crystal; symmetry; system; method; result
Cu; #225; zinc as a solute on the (111) face, surface: unreconstructed (557), step type: A, terrace width: 12.4 Å, step length per Zn: 7.6 Å, substitution site: step-edge Cu; DFT-PBEsol; "height relative to the unrelaxed step edge -0.06 angstrom; lateral offset from the unrelaxed step edge toward the lower terrace -0.08 angstrom; shortest zinc-copper distance 2.50 angstrom"
W; #229; adsorbed Cl* on the (110) facet, surface: vicinal (5 4 -1) (no reconstruction), step-edge direction: [1-11], terrace width: 11.6 Å, coverage: 1 Cl per 8.2 Å of step, adsorption site: step, coordination: 2 step-edge W; DFT-PBEsol; "height relative to the unrelaxed step edge 1.67 angstrom; lateral offset from the unrelaxed step edge toward the lower terrace 0.83 angstrom; shortest chlorine-tungsten distance 2.42 angstrom"